DFT results

| formula | system | functional | remark | oxygen-17 quadrupolar coupling C_Q [MHz] |
|---|---|---|---|---|
| a-In–Ga–Zn–O with cation ratio In:Ga:Zn = 2:1:3 | O atom (bonded to 2 Ga and 1 Zn; 3.93 Å from the defect) at interstitial H (charge -1; as H on metal; nearest metals Zn at 1.7 Å, Zn at 1.9 Å, Zn at 2.5 Å, Zn at 2.8 Å and Zn at 3.1 Å) | HSE06 on r2SCAN geometries | such values missed their lab check; a learned potential made the glass; usually not the lowest form at this charge; includes a lasting rearrangement of the glass | 5.05 |
| a-In–Ga–Zn–O with cation ratio In:Ga:Zn = 1:3:2 | O atom (bonded to 2 In and 1 Ga at 1.85 to 2.16 Å), defect-free, melt-quenched sample 8 | r2SCAN with semicore states | such values missed their lab check; a learned potential made the glass | 4.87 |
| a-In–Ga–Zn–O with cation ratio In:Ga:Zn = 4:1:1 | O atom (bonded to 2 In and 1 Ga; 2.38 Å from the defect) at interstitial H (charge -1; as a hydroxyl; nearest metals In at 2.6 Å, In at 2.7 Å, In at 2.7 Å, In at 2.7 Å and In at 2.7 Å) | HSE06 on r2SCAN geometries | such values missed their lab check; a learned potential made the glass; the structure isn't a minimum in HSE06; it may ionize in a larger cell; metals trap two of the electrons, and in HSE06 such forms are almost never as stable as charge +1 | 4.98 |
| amorphous In-Zn oxide (In:Zn = 2:1) | O atom (bonded to 2 In and 2 Zn at 1.99 to 2.37 Å), defect-free, quenched sample 7 | r2SCAN with semicore states | such values missed their lab check; a learned potential made the glass | 3.46 |